gas-phase ion-pair formation e⁻ + PH2(NHMe) → PH(NHMe)⁺ + H⁻ + e⁻; PBE0-D3(BJ)//ωB97X-D3(BJ) (remark: not checked against measurements); thermodynamic threshold (T = 0 K) 9.56 eV
an antiparallel bilayer of HfS2 with its upper layer shifted 5/12 of the cell's long diagonal from AbC CbA stacking, at -2% biaxial strain, sites lettered from the bottom, anions in capitals, AbC AcB is at 1/3; r2SCAN+rVV10 (remark: not checked against measurements); E − E(AbC AcB) 6.32 meV per unit cell; perpendicular distance between facing atomic planes of neighbouring layers 3.131 Å; Δφ (electrostatic potential in vacuum, above minus below) 33.7 mV
S-decorated O vacancy near the interface of amorphous Al2O3 on amorphous InGaZnO4, 2.0 Å into the amorphous Al2O3 from interface 1; HISS (remark: one site in one model; shallow levels aren't counted); equilibrium trap charge state with EF at Ev of a-InGaZnO4 2 e; stable defect charge for the Fermi level at the bottom of the conduction band of amorphous InGaZnO4 0.00 e
amorphous In-Zn oxide (In:Zn = 1:1), O vacancy (charge +1; the missing O was bonded to 4 In; nearest metals In at 2.1 Å, In at 2.3 Å, In at 2.4 Å, In at 2.4 Å and Zn at 3.3 Å); HSE06 on r2SCAN geometries (remark: not checked against measurements; a learned potential made the glass; it may ionize in a larger cell; this form is never the stable one in HSE06); overall ESR hyperfine broadening from In, Ga and H nuclei (standard deviation σ) 211.7 mT; standard deviation σ of the entire In, Ga and H hyperfine pattern in ESR after removing the nucleus with the largest contribution 73.6 mT; spin participation ratio (as a fraction of a cell of about 160 atoms) 0.101
SrTiO3-based perovskite alloy with 1 Ga on the Ti sublattice and 1 F on the O sublattice per 8 formula units, lowest arrangement found, stress-free, space group Pm; HSE06 on r2SCAN+rVV10 geometries (remark: not checked against measurements; its symmetry isn't settled); calculated band gap 3.40 eV
hole-induced peroxide defect (self-trapped holes, net charge +2) in amorphous In-Ga-Zn oxide of atomic ratio In:Ga:Zn = 4:2:3, on atoms within a few Å of an O site at the top of the valence band, originally bonded to Ga at 1.83 Å, Zn at 1.89 Å, Zn at 1.92 Å, Fermi level at the conduction band minimum, against the perfect film; r2SCAN (remark: a learned potential made the glass; not checked against measurements, and a related check on crystals missed; one site in one model; the holes would rather be in the valence band); E_form, charge state +2 2.43 eV
isolated neutral Ar–W atom pair, lowest electronic state found; scalar-relativistic r2SCAN; E_HOMO at R = 0.3 Å -4.65 eV; E_HOMO at R = 0.35 Å -4.50 eV; E_HOMO at R = 0.4 Å -5.30 eV; E_HOMO at R = 0.45 Å -5.19 eV; E_HOMO at R = 0.5 Å -5.28 eV; E_HOMO at R = 0.6 Å -4.91 eV
ferroelectric lithium tantalate, Ni_i defect; HSE06 (remark: a lower state may be missing; a charge may not be stable; this method missed its lab check on levels); 300 K emission peak width (FWHM) for capture of a CBM electron by the +3 charge state 0.79 eV